Computed values

Formula	System	Theory	Mean distance from B to 3 C neighbours (for the defect's B) [Å]	Net spin moment [μB]
4H-silicon carbide	complex formed by chlorine at the carbon position and boron at the silicon position, 4H polytype, 0 charge state, C1 symmetry	r2SCAN meta-GGA	1.647	0